formula, symmetry, theory, bulk modulus [GPa]
Zn2MgS3, No. 156, PET-OMAD-S (machine-learned potential), 68